AlSb(110) (F-43m) with a BaPdS2(110) (Cmcm) overlayer | r2SCAN+rVV10 | ideal work of separation: 0.61 J/m^2 | d_min (film–substrate): 2.35 angstrom | interface dipole Δ: -2.03 eV
CaMnO3(010) (Pnma) with an Ir(100) (Fm-3m) overlayer | r2SCAN+rVV10 (remark: this method failed a lab check: work of separation) | ideal work of separation: 2.84 J/m^2